{"compound": "AsPPd₆Pt₂", "space_group": "#8", "method": "vdW-DF", "remark": "doubtful: it includes the strain energy of another functional's geometry", "energy of mixing from PtPd3P and PtPd3As in the C2/m structure [meV/atom]": 5.555}